- Ta11W [Cmmm]: PBEsol calculated band gap 0.00 eV
- Hf2Ag2ZnF14 [C2/m], at 5 GPa: MACE-MPA-0 (machine-learned potential) volume 13.7 Å³ per atom